Computed values

Within ωB97M-V//r²SCAN+rVV10 with a CCSD(T) cluster correction, the etch step (*Si)Si(OH)3 + HF(g) → *SiH + SiF(OH)3(g) (HF breaking the last Si-Si back bond; once the site has reacted with 2 H2O) on Si(111) capped by a monolayer of H, one on each topmost Si (1.15 nm² cell) (remark: not checked against measurements) is found to have an E_ads before reaction (negative = bound) of -0.47 eV, an energy of the separated products relative to the separated reactants of -1.80 eV, an energy of reaction from the isolated reactants to the adsorbed products, without desorption of -2.21 eV and a desorption energy of the product molecule of 0.41 eV.
The reaction O-Sn(NMe2)3* + H2O → O-Sn(NMe2)2(OH)* + HNMe2 (co-reactant's ligand exchange; following O-H* + Sn(NMe2)4 → O-Sn(NMe2)3* + HNMe2; the grafted Sn is bonded to one O of the surface) on α-cristobalite SiO2(101) with 4.9 single silanols per nm² (1.63 nm² cell) was studied in RPBE//r²SCAN+rVV10 (remark: not checked against measurements), where its E_ads before reaction (negative = bound) equals -0.34 eV, its reaction energy with both reactants and products at infinite separation equals -0.46 eV, its reaction energy for the lowest-energy site found, between separated reactants and separated products equals -0.59 eV, its energy of reaction from isolated reactants to adsorbed products, before any product desorbs equals -0.21 eV and its desorption energy E_des (gaseous product) equals -0.25 eV.